First-principles data

r2SCAN+rVV10 gives the etch step (*O)2Si(OH)2 + H2O(g) → (*O)Si(OH)3 + *OH (H2O breaking the Si-O back bond; once the site has reacted with 1 H2O) on SiO2(101) surface in the α-cristobalite phase with a silanol number of 4.9 OH/nm² (single silanols) (1.63 nm² cell) a Si-O distance at the transition state (a bond that the reaction forms) of 1.77 Å, a O-H distance at the transition state (a bond that the reaction forms) of 1.29 Å, a scissile O–H bond length in the transition structure of 1.15 Å, a scissile Si–O bond length in the transition structure of 2.00 Å and a lower bound on the imaginary frequency of the transition state of 768 cm-1.
r2SCAN+rVV10 gives the etch step (*Si)(*SiF)2SiF + H2O(g) + H2O(g) → (*Si)(*SiF)2Si(OH) + HF(g) + H2O(g) (H2O replacing F, with a second H2O as the proton's relay) on fluorine-terminated silicon (110) with one Si-F bond per top-layer atom (1.25 nm² cell) a Si-O distance at the transition state (a bond that the reaction forms) of 1.70 Å, a O-H distance at the transition state (a bond that the reaction forms) of 1.00 Å, a F-H distance at the transition state (a bond that the reaction forms) of 1.22 Å, a O-H distance at the transition state (a bond that the reaction breaks, shorter of two) of 1.14 Å, a O-H distance at the transition state (a bond that the reaction breaks, longer of two) of 1.68 Å and a scissile Si–F bond length in the transition structure of 2.10 Å.
r2SCAN+rVV10 predicts that the reaction SiMe3(NMe2) → SiMe3* + NMe2* (SiMe3(NMe2) = (dimethylamino)trimethylsilane) on bare amorphous HfO2 (1.19 nm² cell) (remark: one patch of a glass that a learned potential made) has a d_TS(Si–O) of the bond formed in the reaction of 1.78 Å, a d_TS(N–Hf) of the bond formed in the reaction of 2.21 Å, a d_TS(Si–N) of the bond cleaved in the reaction of 2.30 Å, a lower bound on the imaginary frequency of the transition state of 85 cm-1 and a ZPE(TS) − ZPE(separated reactants) of 0.09 eV.